{"compound": "alpha-Al2O3", "space_group": "R-3c", "system": "Mg on Al's site next to Mg on Al's site, charge +1, spin 3/2, about C1 symmetry, nucleus: O with 4 Al at 1.87 to 2.14 Å, 2.46 Å from the atom with the most spin", "method": "HSE06 hybrid DFT", "remark": "the ground state is unsure", "p contribution to the site's PAW-sphere spin magnetisation [electrons]": 0.191}
{"compound": "(101) surface of α-cristobalite SiO2 with 4.9 Q³ silanols/nm²", "system": "band of the bend of OH bonded to Al (mixed with the symmetric Al-O stretch of OH bonded to Al; skeletal bend at Al bonded to four O; the higher in wavenumber of 2 such; one mode per cell) at the reacting site before the step Al-O-H* + HfCl4 → Al-O-HfCl3* + HCl (earlier: AlMe3 monomer binds at O-H and loses Me as CH4, then H2O replaces the grafted group's Me with OH, releasing CH4 (twice)), 1.6 nm² cell", "method": "rev-vdW-DF2", "remark": "not checked against measurements; less sure, as it couples to atoms that were held", "infrared intensity I⊥ (per cell, field perpendicular to the surface plane) [km/mol]": 1.6}
{"compound": "fluorinated rutile GeO2(110), with 5.6 terminal F and 5.6 bridging F per nm², after replacing 1.9 O per nm² by 2 F each", "system": "1.07 nm² cell", "method": "RPBE//r²SCAN+rVV10", "remark": "a rebuilt layer, which a real surface needn't reach; sensitive to the slab's thickness", "vacuum-level shift ΔE_vac from the unmodified surface, with the slab-interior potential as reference [eV]": 0.06}
{"compound": "NiSi", "space_group": "Pnma", "system": "freestanding (100) thin film (t = 1.28 nm), 20 atomic layers, both faces Si-terminated and cut 0.87 Å above the next Ni layer, with 5.4 F atoms/nm² adsorbed in an ordered layer on the top face", "method": "PBEsol on rescaled r²SCAN geometries", "DOS at EF per conductor atom [states/(eV atom)]": 0.483}
{"compound": "amorphous In-Zn-O with In:Zn = 1:5", "system": "O atom (neighbours Zn at 1.88 Å (which has 4 O), Zn at 1.93 Å (4 O), In at 2.07 Å (5 O); 3.32 Å from the defect) at an O vacancy (charge 0; the missing O was bonded to 3 In; nearest metals In at 1.8 Å, In at 1.9 Å, In at 2.3 Å, Zn at 3.1 Å and Zn at 3.2 Å)", "method": "r²SCAN with a full core hole", "remark": "such values missed their lab check; a learned potential made the glass", "O K-edge XAS onset shift vs. the same atom in the defect-free structure [eV]": -0.55, "O K-edge XANES centroid shift (same atom, with defect minus without) [eV]": 0.15}
{"compound": "dissociation of adsorbed CCH2NH2 into adsorbed CCHNH2 and H on the Co/Si-terminated CoSi2(110) surface", "method": "rev-vdW-DF2", "remark": "this method missed its lab check", "energy barrier for the surface reaction from the adsorbed initial state [eV]": 0.93}
{"compound": "amorphous In-Ga-O with In:Ga = 1:2", "system": "O atom (bonded to 1 In and 2 Ga; 3.96 Å from the defect) at interstitial H (charge -1; as H on metal; nearest metals Ga at 1.7 Å, In at 1.9 Å, In at 2.4 Å, Ga at 2.9 Å and Ga at 3.4 Å)", "method": "LAK on r²SCAN geometries", "remark": "such values missed their lab check; a learned potential made the glass; usually not the lowest form at this charge", "¹⁷O NMR quadrupolar coupling parameter C_Q [MHz]": 4.49}
{"compound": "TiB2", "space_group": "P6/mmm", "system": "N trapped at a vacancy of B", "method": "RPBE on rescaled r²SCAN geometries", "remark": "not checked against measurements", "log10 of the vacancy-to-host-atom ratio at which half of the nitrogen is trapped at 100 °C": -64.3, "log10 of the vacancy-to-host-atom ratio at which half of the nitrogen is trapped at 400 °C": -35.6, "log10 of the vacancy-to-host-atom ratio at which half of the nitrogen is trapped at 800 °C": -22.2}
{"compound": "wurtzite AlN", "space_group": "P63mc", "system": "Au on Al's site, neutral, 2 unpaired electrons, 1e20 defects/cm³, 300 K, relaxation-time approximation", "method": "PBEsol (partly with r²SCAN force constants) + T-matrix and Boltzmann transport", "remark": "the same calculation in r2SCAN missed its lab check; leaves out scattering by the defect's spin or reorientation; rough, as its electronic state depends on the k-points; sensitive to a small gap between the defect's levels", "frequency below which phonons contribute 50% of κL [THz]": 7.4, "phonon mean free path (MFP) at which cumulative κ reaches 50% of the total [nm]": 32}
{"compound": "pristine Mo(110)", "system": "band of the wag of CH2 bonded to two Mo and N (mixed with the rock of CH3 bonded to N; one mode per cell) at the reacting site after the step NMe2* → MeN=CH2* + H* (earlier: NMe2 is adsorbed alone), 1.1 nm² cell", "method": "rev-vdW-DF2", "remark": "not checked against measurements; the product may have lower forms", "infrared intensity I⊥ (per cell, field perpendicular to the surface plane) [km/mol]": 0.0}
{"compound": "an O vacancy with added H near the interface of amorphous HfO2 on amorphous SiO2 (model 2)", "system": "1.0 Å into the amorphous HfO2 from interface 1", "method": "r2SCAN meta-GGA", "remark": "one site in one model; a metastable level in HSE06; the passivant doesn't stay bonded at the defect; a nearby site is lower; a lower state of another sort isn't counted; its depth differs with its charge; the same calculation in HSE06 missed its lab check", "(+3/+2) charge transition level above the VBM of amorphous HfO2 [eV]": 3.08}
{"compound": "a-HfO2 with OH coverage of 6.7 nm⁻²", "system": "surface O atom (bonded to 3 Hf; 3.9 Å below the adsorbate-free surface's top heavy atom) beside reacted SiMe2Cl2 (split into C2H6ClSi (on O) and Cl (on Hf)), coverage 0.84 per nm²", "method": "r²SCAN+rVV10", "remark": "one small patch, and a learned potential made the glass; other products may be lower", "minimum O–Hf bond length [angstrom]": 2.00, "longest O–Hf bond [angstrom]": 2.15}
{"compound": "bare Cu(111) surface", "system": "C atom (bonded to N and 3 C) of intact adsorbed tBuNH2, coverage 1.14 per nm²", "method": "r²SCAN ΔSCF on r²SCAN+rVV10 geometries", "remark": "not checked against measurements; the hole is probably overscreened in this small cell", "core-level C 1s binding-energy shift (relative to C bonded to N and 3 C in gaseous tBuNH2, after adding the adsorbate-free surface's work function) [eV]": -0.10, "final-state (screening) part of the C 1s shift (relative to C bonded to N and 3 C in gaseous tBuNH2, after adding the adsorbate-free surface's work function) [eV]": -1.89}
{"compound": "aqueous oxidation of the Si-Si bond of SiH2(NH2)-SiH3 (a cluster model of silicon-rich nitride) by H2O2", "system": "3 further explicit waters, etchant at 1 mol/L, an alternative to the lowest path found, multistep oxidation", "method": "DLPNO-CCSD(T)/CBS//B3LYP-D4 plus ωB97M-V/SMD solvation", "remark": "this method missed its lab check; rough, as a constrained structure stands in for a saddle", "ΔG‡(25 °C, largest rise from reactants or any earlier minimum) [kJ mol⁻¹]": 75.3}
{"compound": "amorphous In-Zn-O with In:Zn = 1:2", "system": "Zn atom (bonded to 5 O; 2.42 Å from the defect) at interstitial H (charge -1; as a hydroxyl; nearest metals Zn at 2.4 Å, Zn at 2.4 Å, Zn at 2.4 Å, Zn at 2.4 Å and In at 2.5 Å)", "method": "HSE06 on r²SCAN geometries", "remark": "such values missed their lab check; a learned potential made the glass; it may ionize in a larger cell; metals trap two of the electrons, and in HSE06 such forms are almost never as stable as charge +1", "⁶⁷Zn quadrupolar coupling constant C_Q [MHz]": -11.3}
{"compound": "amorphous InGaZnO_x (In/Ga/Zn molar ratio 4/2/3)", "system": "metal with a share of the trapped electrons at an O vacancy holding one H (charge -1; with two electrons trapped on metals)", "method": "HSE06 ΔSCF on r²SCAN geometries", "remark": "not checked against measurements; a learned potential made the glass; without the cell's charged background, about 0.2 eV higher per unit of positive charge; most sites may ionize in a larger cell; some sites include a lasting rearrangement of the glass; most sites are probably less stable than at charge +1", "ΔEB(Ga 2p) relative to the Ga average in the defect-free film (mean of 5 sites where the atom is Ga) [eV]": -0.55, "Ga 2p BE shift vs. the defect-free film's Ga mean (lowest of 5 Ga sites) [eV]": -0.65, "Ga 2p BE shift vs. the defect-free film's Ga mean (highest of 5 sites occupied by Ga) [eV]": -0.24, "ΔEB(In 3d) relative to the In average in the defect-free film (mean of 27 sites where the atom is In) [eV]": -0.45, "In 3d BE shift vs. the defect-free film's In mean (lowest of 27 In sites) [eV]": -1.13, "In 3d BE shift vs. the defect-free film's In mean (highest of 27 sites occupied by In) [eV]": 0.19}
{"compound": "W", "space_group": "Im-3m", "system": "randomly distributed substitutional Pd on W sites, 3.0 per 100 lattice sites, atoms at rest, averaged over directions", "method": "r²SCAN + Kubo-Greenwood on PBEsol geometries", "residual electrical resistivity [uOhm cm]": 23.7, "specific residual resistivity of the defects ρ0/c [μΩ cm per % of sites]": 7.9}
{"compound": "Ga/Y co-doped rocksalt AlN with 8.33% Ga and 8.33% Y on the cation sites", "system": "stress-free, one quasi-random Al40Ga4Y4N48 cell", "method": "r²SCAN+rVV10", "average QTAIM atomic charge of Al [e]": 2.53, "average QTAIM atomic charge of Y [e]": 1.98, "average QTAIM atomic charge of Ga [e]": 1.74, "average QTAIM atomic charge of N [e]": -2.42}
{"compound": "V_N near the Si3N4/Si(111) interface", "system": "3.2 Å into the amorphous Si3N4 from interface 1, at a site bonded to 3 Si", "method": "HSE06 hybrid DFT", "remark": "one site in one model; this method missed its lab check", "vertical transition level relative to the Si valence band maximum, q = +1 → 0 [eV]": 1.00, "Franck-Condon relaxation energy in charge state 0 after the vertical transition from +1 [eV]": 0.71, "vertical transition level relative to the Si valence band maximum, q = 0 → +1 [eV]": -0.28, "Franck-Condon relaxation energy in charge state +1 after the vertical transition from 0 [eV]": 0.58, "mass-weighted structural difference between the equilibrium geometries in charge states +1 and 0 [amu^½ Å]": 2.1}
{"compound": "reaction CH3COOH + Si(OH)2(CH3)(OSiH3) → Si(OH)2(CH3)(OC(O)(CH3)) + SiH3(OH) in aqueous solution", "system": "undissociated molecules at 1 mol/L in pure water, no explicit solvent", "method": "ωB97M-V/C-PCM//B3LYP-D4", "remark": "checked against only a few measurements", "Gibbs free energy change for the reaction at 25 °C [kJ mol⁻¹]": 23.7}
{"compound": "Si40O70 model of amorphous SiOₓ with x = 1.75", "system": "one HF molecule, at one cell's bottleneck, in a ring of 8 Si and 7 O atoms, centred 2.48 Å from the nearest atom of the undisturbed glass, closest contact H to O 1.66 Å", "method": "rev-vdW-DF2 on r²SCAN+rVV10 geometries", "remark": "not checked against measurements; the glass is a bond-switching model", "percolation barrier for permeation through the glass, measured from the free gas [eV]": -0.07, "migration barrier from the lowest-energy site to the highest saddle point on the most favorable path through the glass [eV]": 0.35}
{"compound": "amorphous Ga-Zn-O with Ga:Zn = 1:5", "system": "O atom (bonded to 2 Ga and 1 Zn; 3.60 Å from the defect) at an O vacancy (charge 0; the missing O was bonded to 2 Ga and 1 Zn; nearest metals Ga at 1.6 Å, Ga at 1.8 Å, Zn at 2.5 Å, Zn at 3.0 Å and Zn at 3.4 Å)", "method": "r2SCAN meta-GGA", "remark": "such values missed their lab check; a learned potential made the glass", "¹⁷O NMR quadrupolar coupling parameter C_Q [MHz]": 5.25, "EFG asymmetry parameter η": 0.71}
{"compound": "La2O3(0001) (hexagonal, hydroxylated, 10.0 OH/nm²)", "system": "C atom (in C5H7O2; bonded to O and 2 C; one of 2 alike) of reacted acetylacetone (enol) (split into C5H7O2 (on La) and H (on O)), coverage 0.83 per nm²", "method": "PBEsol ΔSCF on r²SCAN+rVV10 geometries", "remark": "its lab check passed, but had no case like this; one of several forms of this termination; the surface is metastable, as it has a lower form; other products may be lower; a little less sure, as it converged slowly", "C 1s core-level binding energy (CLBE, from the surface's pre-adsorption vacuum level, aligned to one measured peak) [eV]": 290.84}
{"compound": "wurtzite GaN", "system": "aluminum-on-gallium substitution paired with a calcium-on-gallium substitution, charge 0, spin 1/2, about C1 symmetry, nucleus: Ca with 4 N at 2.20 to 2.26 Å, part of the defect, 2.26 Å from the atom with the most spin", "method": "PBEsol on HSE06 geometries", "⁴³Ca nuclear quadrupole coupling constant [MHz]": -1.51, "Voronoi spin population of the atom [electrons]": 0.030}
{"compound": "4H-SiC", "system": "vanadium-on-silicon substitution paired with a carbon self-interstitial, 4H polytype, charge +1, spin 1, on the quasi-cubic site of Si, about C3v symmetry, nucleus: Si with 4 C at 1.85 to 1.90 Å, 3.21 Å from the atom with the most spin, mean of 6 alike", "method": "PBEsol on HSE06 geometries", "remark": "the ground state is unsure", "Voronoi spin population of the atom [electrons]": 0.009}
{"compound": "Ti(NMe2)4 adsorbed on fluorinated bixbyite In2O3(111), with 3.4 bridging F per nm²", "system": "coverage 0.56 per nm², intact", "method": "r²SCAN+rVV10", "remark": "not checked against measurements; a bond of the surface opens", "energy of adsorption, negative when adsorption is favorable [eV]": -2.70}
{"compound": "the reaction SiHF3* → SiHF2* + F* on Si-terminated ZrSi2(021) (axes c < a < b)", "method": "RPBE//rev-vdW-DF2", "remark": "DFT didn't follow the whole path", "energy barrier for the surface reaction from the adsorbed initial state [eV]": 0.93, "apparent activation energy relative to the gas-phase reactant [eV]": 1.00}
{"compound": "the aqueous cleavage of the Si-O bond of Si(OSiH3)F2-OSiH3 (a cluster model of SiO2) by water", "system": "4 further explicit waters, in pure water, associative path", "method": "ωB97M-V/SMD//B3LYP-D4", "remark": "this method missed its lab check", "ΔG‡(25 °C, largest rise from reactants or any earlier minimum) [kJ mol⁻¹]": 45.3, "log₁₀(k_TST/s⁻¹) per bond (pure H₂O, 25 °C)": 4.9}
{"compound": "freestanding anatase (I41/amd) TiO2 (101) slab with 6 cation layers", "system": "2×1 cell, bare, doped with 2 Nd for Ti and 1 O vacancy per 39 Å² cell, dopants in the middle layers", "method": "r²SCAN+rVV10", "remark": "not checked against measurements; the k-mesh can miss a band edge; 4f levels left out", "ionization potential (IP) at the face with the higher vacuum level [eV]": 7.72, "lower of the two faces' vacuum levels minus the valence band edge energy [eV]": 7.25, "E_vac − E_CBM at the surface with the higher vacuum level [eV]": 5.16, "electron affinity (E_vac − EC), lower-E_vac surface [eV]": 4.69, "calculated E_gap (counting any surface states) [eV]": 2.56}
{"compound": "H3O⁺-assisted hydrolysis of the Hf–N bond of Hf(OH)3-NHHf(OH)3 (a model cluster for the oxidized hafnium nitride surface) in water", "system": "3 further explicit waters, etchant at 1 mol/L, hydrolysis", "method": "ωB97M-V/SMD//B3LYP-D4", "remark": "this method missed its lab check; the vibrations don't confirm a saddle; the metal has fewer neighbors than in many solids, so may react far more easily than its film; the metal may hold too few waters; ωB97M-V's barriers on metals are below measured ones; forms with a further bridge, which can be much lower, were left out", "gas-phase electronic energy term in the Gibbs free energy barrier ΔG‡ at 25 °C [kJ mol⁻¹]": 85.0, "continuum solvation contribution to ΔG‡ at 25 °C [kJ mol⁻¹]": -23.4, "zero-point energy contribution to the Gibbs free energy of activation at 25 °C [kJ mol⁻¹]": -5.7, "thermal enthalpy correction to ΔG‡ (excluding ZPE) at 25 °C [kJ mol⁻¹]": -0.1, "entropic contribution (−TΔS‡) to the Gibbs free energy of activation at 25 °C [kJ mol⁻¹]": -0.8}
{"compound": "surface reaction SiHCl3* → SiHCl2* + Cl* on CsCl-type RuSi (110), Ru/Si-terminated, carrying 12.3 O per nm² beforehand", "system": "0.97 nm² cell", "method": "optB88-vdW//rev-vdW-DF2", "remark": "the same calculation in rev-vdW-DF2 missed its lab check on clean surfaces' barriers; the surface itself rearranges; the layer rearranges into a lower form than its reference; the layer has a lower arrangement that the search missed; the barrier may be too high, as the path starts above the reactants' lowest state; counts from the reactant's rearranged layer; the top may be too high, as its layer is in a higher form than the reactant's; the search may have missed a lower arrangement of the layer; may include a further rebuilding of the surface", "energy barrier for the surface reaction from the adsorbed initial state [eV]": 3.01}
{"compound": "bare MgO(100)", "system": "ordered monolayer of the carboxylic acid C7H6O2 (R-COOH → RCOO* + H*, R = phenyl, H* on a surface anion)", "method": "r²SCAN+rVV10 on rev-vdW-DF2 geometries", "remark": "this kind of calculation missed its lab check", "energetically most favorable coverage on a per-molecule basis (out of 3.25, 3.79 and 4.55) [molecules/nm²]": 3.79}